compound & case & functional & remark & result \\
\hline
CH$_3$CCH$_2$ on the γ-TiAl(110) surface terminated by Al & - & rev-vdW-DF2 & this method missed its lab check & formation energy (against CH4(g) and H2(g)) 2.52 eV \\
oxygen vacancy (V_O) in low-density amorphous InGaZnO$_4$ (ρ = 4.75 g/cm³) & sample #3, 168 atoms & HSE06 (relaxed in HSE06) & a learned potential made the glass; not checked against measurements; the RPA puts such levels lower in energy & transition level below conduction band (+2/0, between each charge's most stable site) 0.20 eV \\